First-principles data

interstitially incorporated C close to where the SiO2 film meets the 4H-SiC(11-20) substrate, 0.8 Å into the amorphous SiO2 from interface 1, bonded to 1 C + 1 O at charge +2, bonded to 1 C + 1 O + 1 Si at charge 0 by TASK (remark: one site in one model; a metastable level in HSE06; the same calculation in HSE06 missed its lab check) → ε(+2/+1) − E_VBM, 4H-SiC 1.81 eV, ε(+1/0) − E_VBM, 4H-SiC 0.37 eV
interface-adjacent O vacancy in the Al2O3/4H-SiC(0001) heterostructure, 3.4 Å from the Si-face 4H-SiC (0001) interface (interface 1) into the amorphous Al2O3, bonded to 3 Al by HSE06 (remark: one site in one model; a metastable level; includes a wider rearrangement of the stack; not converged with the cell's size; this method missed its lab check) → ε(+1/0) − E_VBM, 4H-SiC 1.10 eV, E_C − E(+1/0) for 4H-SiC 2.04 eV, E(+1/0) − E_V, with E_V of amorphous Al2O3 3.02 eV, E_CBM(a-Al2O3) − ε(+1/0) 2.42 eV